## K₄AuI₂Cl in P2/m
PET-OMAD-S (machine-learned potential) results
energy difference ΔE with respect to the P1̄ ordered configuration: -6.550 meV/atom